First-principles data

crystal, space group, case, functional, remark, result
magnesium zirconium trioxide, "R-3, rhombohedral", "(11-20) surface, 10.7 Å thin film", r2SCAN meta-GGA, -, ionization energy 6.57 eV
Rb2OsF6, "P-3m1, trigonal", "neutral Rb vacancy (VRb), 27-atom supercell", M06-SX, doubtful: the cell's symmetry or starting geometry may have kept it from a lower structure, maximum site-projected spin moment 1.974 μB
GaAl3P2As2, P3m1, "(11-20) surface, 9.8 Å film", HSE06 hybrid DFT, -, surface energy 0.76 J m⁻²
BaSrCu2Si2, P-3m1, "(11-20) surface, 4.1 Å film", DFT-LDA, -, density of states within about 0.2 eV of the Fermi energy 0.907 states/eV per atom
ordered MoS0.5SeTe0.5, -, "substitutional P impurity at the Se site (PSe) (site 2 of 2) in a sheet, 1/12 substitution", r²SCAN+D3(BJ)-ATM, -, ΔE_sub 1.50 eV
Ba2AgIn7, "P-4m2, tetragonal", "neutral In vacancy (VIn) (site 4 of 5), 30-atom supercell", rev-vdW-DF2, doubtful: a label or description may not fit the structure that was computed, density of states within about 0.4 eV of the Fermi energy 0.437 states/eV per atom
K3ScV2O8, "P-3m1, trigonal", "substitutional Ba impurity at the K site (Ba_K) (12-fold site), 16.7% Ba substitution", r2SCAN meta-GGA, -, lattice constant a 5.732 angstrom; c-axis lattice parameter 7.391 angstrom; average distance from the dopant site to its 12 nearest neighbors 3.095 angstrom; change in cell volume per atom -1.202 %
Cu2InSn, "Pmmn, orthorhombic", "(001) surface, 7.1 Å thin film", DFT (PBEsol), -, E_vac − EF 3.94 eV
Sc3GeTe2, "Fddd, orthorhombic", "(001) surface, 18.0 Å thin film", r2SCAN meta-GGA, -, theoretical energy band gap 0.00 eV
Cu3Au-type TiPt3, -, "substitutional Mo impurity at the Ti site (MoTi), 1/8 substitution", PET-OMat-S (machine-learned potential), -, ΔE_sub 3.01 eV
Sn2Ge2S3Se5, Pm, "sheet, 2 layers", r²SCAN+rVV10, doubtful, ionization energy 6.37 eV
CuAgAl2Te4, "I-4, tetragonal", -, DFT-LDA, -, ΔE_mix vs. I-42d CuAlTe2 and I-42d AgAlTe2 4.26 meV atom⁻¹
Sr2Au4AgZn3, "P-4m2, tetragonal", "neutral Au vacancy (VAu) (site 3 of 3), 30-atom supercell", r²SCAN+SOC, -, density of states within about 0.4 eV of the Fermi energy 0.378 states/eV per atom
Sr2TiAlO6, Fm-3m, "neutral O vacancy, 40-atom cell", DFT (PBEsol), -, density of states within about 0.4 eV of the Fermi energy 0.332 states/eV per atom
RbYIn2Cl6, "R3, rhombohedral", "neutral Cl vacancy (VCl) (site 2 of 2), 30-atom supercell", DFT-LDA, -, total spin moment ms of the cell 1.001 μB; maximum site-projected spin moment 0.197 μB
Zr2Ni7, C2/m, "(001) surface, 6.0 Å film", DFT (PBEsol), -, theoretical energy band gap 0.00 eV
Zn3SeTe2, "P6_3mc, hexagonal", "(10-10) surface, 3.6 Å thin film", PET-OMat-S (machine-learned potential), -, surface energy 0.18 J m⁻²
MgAg5Zn2, "I4/mcm, tetragonal", "neutral Zn vacancy (VZn), 32-atom cell, chemical potentials of the pure elements", BLYP, doubtful: it includes the strain energy of another functional's geometry, energy of formation -0.41 eV
CaPb2Te3, "P-3m1, trigonal", -, r²SCAN+SOC, -, electron band mass 0.10 m_0
ordered Cs2SnBr1.5Cl0.5I2, "C2/m, monoclinic", -, r2SCAN meta-GGA, -, electron band mass 0.21 m_0
Hf4NiPd7Sn4, P-43m, -, HSE06 hybrid DFT, -, enthalpy of formation -0.84 eV atom⁻¹
Ca2Mg5Y, "I4/mmm, tetragonal", "(100) surface, 13.3 Å thin film", HSE06 hybrid DFT, doubtful: it includes the strain energy of another functional's geometry, surface energy 0.70 J m⁻²
Bi2Sb2Ga2Te9, "C2/m, monoclinic", "2D sheet, 2 ML", SG4, -, electron affinity 4.60 eV
cubic zinc dioxide, -, "substitutional Fe impurity at the Zn site (FeZn), 12.5% Fe substitution", AK13, -, theoretical E_gap (HOMO-LUMO) 0.000 eV